Simulation summary

Task: estimate the r2SCAN+rVV10 result for ordered MgTe0.8S0.2 [R3m].
Answer: energy of formation -1.11 eV/atom

Q: What does r²SCAN give for Co5Pd3 [Cmmm]?
A: The energy of formation is 0.14 eV/atom.